DFT (r2SCAN) gives the (110) facet of NaCu₄Cd₂Ga₅ (space group P4/mbm, no. 127) a surface energy of 0.73 J/m².
DFT (r2SCAN) gives the (101̄0) facet of ordered Ti₅Ge₁.₅Si₁.₅ (space group P6̄2m, no. 189) a surface energy of 2.14 J/m².
DFT (r2SCAN) predicts that the (213̄1) facet of LaSi₂ (space group P6/mmm, no. 191) has a surface energy of 0.78 J/m².
r²SCAN+rVV10 predicts that the (110) facet of ThOS (space group P2₁3, no. 198) has a surface energy of 1.09 J/m².
r²SCAN+rVV10 gives the (0001) surface of Sr2CaF6 (space group P3112) a surface energy of 0.53 J/m².
DFT (PBEsol) predicts that the (110) facet of ThPt₁₂ (space group I4/mmm, no. 139) has a surface energy of 1.60 J/m².
DFT (r2SCAN) predicts that the (102) facet of chalcopyrite In₀.₅Al₀.₅As has a surface energy of 0.71 J/m².
DFT (r2SCAN) gives the (100) surface of CaMnO3 (space group Pnma) a surface energy of 1.36 J/m².